First-principles data

Crystal	System	Theory	Remark	¹⁷O QCC (C_Q) [MHz]	Asymmetry ηQ of the quadrupole coupling tensor
InGaZnO4 (amorphous, quench rate = 270 K/ps)	O atom (bonded to 1 In, 2 Ga and 1 Zn; 3.08 Å from the defect) at an O vacancy (charge 0; the missing O was bonded to 2 In and 1 Ga; nearest metals Ga at 1.6 Å, In at 1.7 Å, In at 2.5 Å, In at 3.5 Å and In at 3.5 Å)	r2SCAN	such values missed their lab check; a learned potential made the glass	-0.60	0.71